{"formula": "CaSnSe2", "sg": "P4/mmm", "xc": "DFT-PBEsol", "average volume per atom [Å³ per atom]": 26.0}
{"formula": "barium lanthanum selenide BaLa₂Se₃", "sg": "P3̄m1", "xc": "optB88-vdW", "remark": "without LO-TO splitting", "highest-frequency Γ mode without LO–TO splitting [cm^-1]": 184}
{"formula": "titanium vanadium molybdenum nitride Ti₂VMoN₂", "sg": "Imm2", "xc": "HISS", "density of states within about 0.2 eV of the Fermi energy [states/eV per atom]": 0.350}
{"formula": "Pt2SiGe2", "sg": "Cm", "xc": "DFT-r2SCAN", "min. optical phonon freq. at Γ (imag. as negative) [cm^-1]": 47.02}